{"compound": "TaSSe", "system": "sheet, +2% biaxial strain in its plane", "method": "DFT (PBE)", "N(E) within ~0.2 eV of EF [states/eV per atom]": 0.838, "strain-induced change in total energy [meV atom⁻¹]": 11.29, "average in-plane stress (tensile positive) [N/m]": 2.646}